crystal & space group & case & theory & remark & result \\
\hline
hexagonal Ti$_4$ZnN$_3$ & P6$_3$/mmc & - & HSE06 & - & density of states within about 0.4 eV of the Fermi level 0.347 states/eV per atom \\
rhombohedral FrCrSe$_2$ & R3m & - & PBEsol & without LO-TO splitting & highest zone-center phonon frequency 248 cm-1 \\
trigonal Ba$_2$MgF$_6$(10$\bar{1}$0) slab & P$\bar{3}$m1 & 14.9 Å film & HSE12+SOC & - & electron affinity 0.46 eV \\
orthorhombic Zn$_3$Sn$_2$O$_7$ & Cmc2$_1$ & Mg on the Zn site (site 2 of 2), 1 in 12 & r2SCAN & - & substitution energy -2.74 eV \\
Mg2Ge & P31m & Pb substituting for Mg (4-fold site), 1 in 18 & PBEsol & - & density of states within about 0.4 eV of the Fermi level 0.291 states/eV per atom \\
rhombohedral Mg$_2$Sc$_2$Ag$_3$(0001) slab & R$\bar{3}$m & 21.3 Å film & vdW-DF & - & density of states within about 0.2 eV of the Fermi level 0.644 states/eV per atom \\
Sr6AgIn & C2/m & - & HISS & - & density of states within about 0.4 eV of the Fermi level 0.788 states/eV per atom \\
beta-molybdenum diboride & - & Pt on the Mo site, 1 in 8 & r2SCAN & - & density of states within about 0.4 eV of the Fermi level 0.354 states/eV per atom \\